Within PBEsol+D3(BJ), N at the O position (site 3 of 3) in Sb₂O₅ (space group Cmcm) (1 out of 30) (remark: doubtful: it includes the strain energy of another functional's geometry) is found to have a substitutional energy of 4.2 eV. Al substituting for Si in Co3NiSi8 (space group Pm-3m) (1 in 16) was studied in r²SCAN (remark: doubtful: it includes the strain energy of another functional's geometry), where its substitutional energy equals 0.0 eV. B at the Si position in α-quartz SiO₂ (1 out of 9) was studied in PBE+D3(BJ) (remark: doubtful: it includes the strain energy of another functional's geometry), where its substitutional energy equals 4.2 eV. Within r2SCAN+rVV10, Te at the S position (site 2 of 4) in NbW₂SnS₈ (space group P6̄m2) (1 out of 24) is found to have a substitutional energy of 1.3 eV. Mn at the W position in TiW₂CN₂ (space group P6̄m2) (1 out of 8) was studied in PET-OMat-S (machine-learned potential), where its substitutional energy equals 1.1 eV. Hf at the Ti position in D022 TiAl₃ (1 out of 9) was studied in GGA-PBEsol, where its substitutional energy equals 0.1 eV. Within MACE-MPA-0 (machine-learned potential), P at the Si position in TaSiC₂ (space group R3m) (1 out of 7) is found to have a substitutional energy of 0.8 eV. S at the N position (site 5 of 6) in GaAl₂N₃ (space group P3m1) (1 out of 24) was studied in LDA (remark: doubtful: it includes the strain energy of another functional's geometry), where its substitutional energy equals 4.1 eV.